Calculated properties

| Crystal | Symmetry | Case | Method | net μ_spin per cell [Bohr magnetons] | Maximum local spin moment [Bohr magnetons] |
|---|---|---|---|---|---|
| nadorite (PbSbO2Cl) | - | Ga incorporated on the Pb sublattice, sublattice concentration 1/6 | DFT-r2SCAN | 1 | 0.196 |
| monoclinic YScSi2O7 | C2, no. 5 | Fe incorporated on the Si sublattice, sublattice concentration 1/6 | DFT-PBE | 4 | 2.704 |